Q: What does DFT-r2SCAN give for rhombohedral Rh6Nb7 (R-3m, rhombohedral)?
A: The volume per atom is 16.1 Å³/atom.

Q: What does PBEsol+DMFT give for cubic PdMg7C4 (Fd-3m, cubic) (far pair)?
A: The highest long-lived on-site d-electron moment in the paramagnetic (PM) phase is 0.013 μB and the highest instantaneous on-site magnetic moment of the d electrons is 0.665 μB.

Task: estimate the DFT (LDA) result for Ga substituting for Sn in Mg2SnSiP4 (I-4) (1 in 8) (remark: doubtful: it includes the strain energy of another functional's geometry).
Answer: substitution energy E_sub 0.43 eV

Q: What does DFT-HSE06 give for Y3Sc2InN6 (Pmm2) (remark: doubtful)?
A: The CBM effective mass is 0.29 m_0.

Q: What does BEEF-vdW give for In2BiSbS4 (P2/m)?
A: The computed bandgap energy is 0.00 eV.

Q: What does HSEsol give for the (010) surface of CaLaNiCu (Amm2) (7.9 Å film)?
A: The vacuum work function is 3.07 eV.

Q: What does DFT-r2SCAN give for orthorhombic ordered Ta1.5Nb2.5N3 (Amm2, orthorhombic)?
A: The polycrystalline longitudinal elastic wave velocity vl is 6.761 km/s, the isotropic aggregate VS is 3.629 km/s and the elastic-constant Debye temperature TD is 529.3 K.

Q: What does HISS give for the orthorhombic ordered PbSe0.5Te0.5(100) surface (Pmn21, orthorhombic) (9.1 Å film)?
A: The E_vac − E_CBM is 3.66 eV.